Simulation summary

crystal  space group  functional  remark  net magnetic moment μ [Bohr magnetons per atom]
W2TiB4  P42/mmc, tetragonal  r²SCAN  -  0.00
AuPd  Pmma, orthorhombic  r²SCAN  -  0.00
Th2Si3Te  Ama2, orthorhombic  r²SCAN+rVV10  -  0.00
Cu2LaSi2  I4/mmm, tetragonal  r²SCAN  -  0.00
ScBiO3  R-3, rhombohedral  r²SCAN  -  0.00
SnNa2TeO6  P6322, hexagonal  r²SCAN  -  0.00
Ni2IrGa2  Immm  LDA  -  0.00
BeLi2H4  Fd-3m, cubic  r²SCAN+rVV10  -  0.00
2H-TaS2  P63/mmc  r²SCAN+rVV10  -  0.00
CuRh2Nd2Ge3  Amm2, orthorhombic  r²SCAN  4f moments left out  0.00
V2PtHgO8  C2/m, monoclinic  r²SCAN  -  0.00
Sc4HgSi4  Pmmn  r²SCAN  -  0.00
β-ZnB4O7  -  r²SCAN+rVV10  -  0.00
perovskite NdRhO3  Pnma  r²SCAN  4f moments left out  0.00
Al2Ba  Imma, orthorhombic  r²SCAN  -  0.00
Nb4Sr2Ba3O15  P-3m1, trigonal  r²SCAN  -  0.00